formula & case & theory & strain-induced change in total energy [meV per atom] & average in-plane normal stress (+ tensile, − compressive) [GPa] \\
\hline
novgorodovaite (CaCH$_2$O$_3$Cl) & biaxially strained by +2% in the (001) plane, cell otherwise fixed & SevenNet-l3i5 (machine-learned potential) & 3.967 & 2.452 \\
ε-Bi$_2$O$_3$ & under biaxial strain of +1% in the (100) plane & PBE+D3 & 0.930 & 0.761 \\